Computed values

ωB97M-V/SMD//B3LYP-D4 with 12 explicit outer waters plus a DLPNO-CCSD(T) correction found without them run on the aqueous equilibrium [InF2(H2O)4]⁺ ⇌ [InF2(OH)(H2O)3] + H⁺ (remark: the same calculation in ωB97M-V/SMD missed its lab check; the method's mean absolute error on like measurements is 1.9 log units) finished: pKa at 25 °C = 7.5